DFT results

- Ra₂Si₅N₈ (space group Pmn2₁): r2SCAN formation energy per atom -1.29 eV atom⁻¹
- KAgYBr6 (space group C2): r2SCAN+rVV10 formation energy per atom -1.46 eV atom⁻¹
- Ti₆IrAs₂ (space group P6̄2m): r2SCAN formation energy per atom -0.84 eV atom⁻¹
- Cs₄ZnGe₂O₇ (space group P1̄): r2SCAN formation energy per atom -1.80 eV atom⁻¹
- NbWSe₅ (space group P2₁/m): r2SCAN+rVV10 formation energy per atom -0.66 eV atom⁻¹
- FeCuZn₄ (space group C2/m): r2SCAN formation energy per atom -0.01 eV atom⁻¹
- ZrTeSe2 (space group P21/m): r2SCAN+rVV10 formation energy per atom -1.13 eV atom⁻¹
- Y₂Pt₅Ga (space group I4mm): r2SCAN formation energy per atom -1.02 eV atom⁻¹
- Ba₃Pb₂SbO₉ (space group P1̄): r2SCAN formation energy per atom -2.09 eV atom⁻¹
- LiTaO₃ (space group P1̄): r2SCAN formation energy per atom -2.88 eV atom⁻¹; vs expt.: LiTaO3 (hexagonal, R3c): formation enthalpy -1419.2 kJ/mol (298 K)
- La7Pt5 (space group C2/m): r2SCAN formation energy per atom -1.08 eV atom⁻¹
- Y₃Ag₄Zn₄ (space group Immm): r2SCAN formation energy per atom -0.30 eV atom⁻¹